AlAg₂ (No. 139); r2SCAN+SOC (remark: doubtful: it relaxed to a cell whose proportions differ from the given one's by over 8%); density of states within about 0.2 eV of the Fermi level 0.215 states/eV per atom; mean Fermi velocity 13.31 10⁵ m/s
fluorite-type LuH2 (Fm-3m); optB88-vdW; density of states within about 0.2 eV of the Fermi level 0.197 states/eV per atom; mean Fermi velocity 7.056 10⁵ m/s
SnGe3C2 (P3m1), at 5 GPa; r2SCAN+SOC; density of states within about 0.2 eV of the Fermi level 0.127 states/eV per atom
IrNiCu (I4mm); DFT (r2SCAN); density of states within about 0.2 eV of the Fermi level 1.228 states/eV per atom; mean Fermi velocity 2.725 10⁵ m/s